Simulation summary

Task: estimate the SCAN+rVV10 result for the WIr2Al(110) surface in P4/mmm (8.0 Å film).
Answer: calculated electronic band gap 0.0 eV

Q: What does DFT (LDA) give for Pt substituting for As (Pt_As) in Sb2AsS2 in C2/m (1 in 6)?
A: The calculated gap between the highest occupied and lowest unoccupied levels is 0.000 eV.

Task: estimate the r2SCAN+rVV10 result for Ca substituting for Mg (Ca_Mg) in Rb2MgZn2Se4 in C2/m (1 in 4) (remark: doubtful: it includes the strain energy of another functional's geometry).
Answer: ΔE_sub -1.6 eV

Task: estimate the DFT (PBEsol) result for MgLaPd2Al in P4/nmm (remark: without LO-TO splitting).
Answer: highest-frequency Γ mode without LO–TO splitting 312 1/cm

Task: estimate the BEEF-vdW result for Nb substituting for W (Nb_W) in α-tungsten diphosphide (1 in 12).
Answer: average DOS within approximately ±0.4 eV of the Fermi level 0.347 states/eV per atom

Task: estimate the AM05 result for the (001) surface of CaZnSn in Pnma (4.0 Å film).
Answer: E_vac − E_VBM 2.3 eV

Q: What does DFT (PBEsol) give for the LiMgPdSn-type TiFeCoSn(110) surface (6.3 Å film) (remark: doubtful)?
A: The specific surface energy is 2.0 J m-2.

Q: What does HISS give for Pb substituting for Bi (Pb_Bi) in Pd6CuBi in P4/mmm (1 in 4)?
A: The average DOS within approximately ±0.4 eV of the Fermi level is 0.546 states/eV per atom.

Q: What does DFT (PBEsol) give for Cd substituting for Mg (Cd_Mg) (site 2 of 3) in CaMg5Pt6 in Cmmm (1 in 15)?
A: The ΔE_sub is 0.7 eV.

Q: What does DFT (PBEsol) give for Pd substituting for Ni (Pd_Ni) (next to 12 Ni) in CoNi7 in Fm-3m (1 in 28)?
A: The average DOS within approximately ±0.4 eV of the Fermi level is 1.385 states/eV per atom, the spin polarization near the Fermi level is -72.55 %, the total magnetic moment per cell is 25.04 Bohr magnetons and the maximum atom-resolved spin moment is 1.823 Bohr magnetons.

Q: What does SevenNet-0+D3(BJ) (machine-learned potential) give for neutral S on the Se site (S_Se) (site 1 of 3) in ordered InSe0.75S0.25 in Imm2 (32-atom cell, from the pure elements)?
A: The formation energy is -0.2 eV.

Task: estimate the WC result for a neutral Ti vacancy defect (Vac_Ti) (next to 4 Ge, 6 Si and 4 Ta) in ordered TiTaGe1.5Si2.5 in C2 (24-atom cell, from the pure elements) (remark: doubtful: it includes the strain energy of another functional's geometry).
Answer: formation energy 3.5 eV